compound  space group  functional  remark  result
face-centered cubic Al(110)/orthorhombic perovskite KNbO3(010)  -  r²SCAN+rVV10  this method failed a lab check: work of separation  W_sep 1.49 J m⁻²
cubic Mg3NF3(100)/tetragonal LaOF(100), fit 2  -  r²SCAN+rVV10  -  W_sep 0.930 J m⁻²; shortest interatomic distance across the interface 1.95 Å; dipole potential step across the interface 0.658 eV
face-centered cubic Pt(111)/tetragonal CuAl2(101), fit 2  -  r²SCAN+rVV10  -  W_sep 4.53 J m⁻²; shortest interatomic distance across the interface 2.37 Å; contact potential V_c 1.19 eV
Fm-3m Au(110) on R-3m BaSiF6(11-20)  -  r²SCAN+rVV10  -  shortest interatomic distance across the interface 2.80 Å; dipole potential step across the interface 0.227 eV
NaCl-type PaN(111)/tetragonal Pt2Si(101)  -  r²SCAN+rVV10  -  W_sep 3.83 J m⁻²; shortest interatomic distance across the interface 2.68 Å; contact potential V_c -1.79 eV
monoclinic NbAs2(001) on top of orthorhombic SnS(100)  -  r²SCAN+rVV10 with HSE06 band edges  this method failed a lab check: a barrier's change between two metals on one substrate  p-type barrier height 1.22 eV
R-3m PdCoO2(01-15) on Fm-3m TaN(100)  -  r²SCAN+rVV10  -  W_sep 3.02 J m⁻²; shortest interatomic distance across the interface 1.93 Å; contact potential V_c 1.10 eV
MAX-phase V2GaC(0001)/oP10-CrB4(001)  -  r²SCAN+rVV10  -  W_sep 4.94 J m⁻²; shortest interatomic distance across the interface 2.12 Å; contact potential V_c -0.0272 eV
orthorhombic Gd3NbO7(100) on anosovite-type Ta3N5(001)  -  r²SCAN+rVV10 with HSE06 band edges  4f levels left out  VBO (Gd3NbO7 − Ta3N5) -1.66 eV; CBO (Gd3NbO7 − Ta3N5) 0.361 eV
BiNbO4  Pnna  DFT-r2SCAN  -  E_form -2.30 eV atom⁻¹
antifluorite Be2C(111) on rhombohedral RbLuS2(0001)  -  r²SCAN+rVV10 with HSE06 band edges  -  VBO (Be2C − RbLuS2) -1.36 eV; CBO (Be2C − RbLuS2) -2.68 eV
triclinic HfZrO4(001) [baddeleyite (001)] on tetragonal Ba4Sb2O(001)  -  r²SCAN+rVV10 with HSE06 band edges  -  VBO (HfZrO4 − Ba4Sb2O) -3.63 eV; CBO (HfZrO4 − Ba4Sb2O) 0.777 eV
cubic GaAs(110) on cubic PbTiO3(110)  -  r²SCAN+rVV10 with HSE06 band edges  -  VBO (GaAs − PbTiO3) 2.26 eV; CBO (GaAs − PbTiO3) 0.859 eV
hexagonal WSe2(0001)/trigonal La2O3(0001)  -  r²SCAN+rVV10  -  W_sep 0.352 J m⁻²; shortest interatomic distance across the interface 3.24 Å; dipole potential step across the interface -0.0161 eV
Lu3Si5 contact to CdZnTe2(110)  -  r²SCAN with HSE06 band edges  this method failed a lab check: a barrier's change between two contacts on one III–V crystal; this method failed a lab check: a barrier's change between two nitrides or other such compounds on Si or Ge  n-type barrier height 0.614 eV; p-type barrier height 0.863 eV
fcc Cu(110)/rhombohedral BaTiO3(11-20)  -  r²SCAN+rVV10  -  shortest interatomic distance across the interface 1.94 Å; dipole potential step across the interface 0.982 eV